| Crystal | Symmetry | Case | Method | Remark | Result |
|---|---|---|---|---|---|
| Sc₃Cu₂Zn₃ | P6̄2m | neutral He interstitial, 24-atom cell | r²SCAN+D3(BJ)-ATM | - | density of states N(E) averaged over approximately EF ± 0.4 eV 0.654 states/eV per atom |
| L21 HfCu₂Al | - | Ag-for-Cu substitution, 1 in 16 | AM05 | - | density of states N(E) averaged over approximately EF ± 0.4 eV 0.302 states/eV per atom |
| InSiTe3 | C2/m | sheet, 2 layers | HSE06+D3 | - | conduction band minimum below the vacuum level 4.33 eV |
| Pb4F7I | Cmcm | neutral I-on-Pb antisite (8-fold site), 24-atom cell, from the pure elements | AM05 | doubtful: it includes the strain energy of another functional's geometry | formation energy 5.82 eV |
| TiPd₂Au₄ | C2/m | (100) facet, 13.5 Å film | PET-OMAD-S (machine-learned potential) | - | γ_surf 1.55 J/m^2 |
| MgV₂Ga₄ | I4/mmm | neutral Mg vacancy, 28-atom cell | SOGGA11 | - | density of states N(E) averaged over approximately EF ± 0.4 eV 0.583 states/eV per atom |
| CaTaAs₂ | R3̄m | La-for-Ca substitution, 1 in 7 | DFT (r2SCAN) | - | lattice parameter along the a axis 3.811 Å; mean distance between the dopant and its 6 nearest neighbours 2.954 Å; per-atom volume change ΔV/V0 1.083 % |
| TaMo₃Se₇Te | P3m1 | Br-for-Te substitution, 1 in 4 | rVV10 | doubtful: the cells may differ in a second way, such as a distortion that only some of them made, so their differences needn't come from the stated change | substitution energy E_sub -0.27 eV |